DFT results

DFT-HSE06 predicts that the titanium interstitial (Ti(i)) in 4H-SiC (space group P63mc, no. 186) (4H polytype, charge +1, spin 3/2, about C3v symmetry, nucleus: C with 4 Si at 1.86 to 1.89 Å, 3.94 Å from the atom with the most spin, mean of 3 alike) has an A_iso(¹³C) of 4.65 MHz, a dipolar ¹³C hyperfine coupling constant T (A∥ = a_iso + 2T) of 0.31 MHz, a Voronoi atomic spin population ρ of 0.008 electrons, a s contribution to the site's PAW-sphere spin magnetisation of 0.002 electrons and a p-projected spin magnetization within the atom's PAW sphere of 0.002 electrons.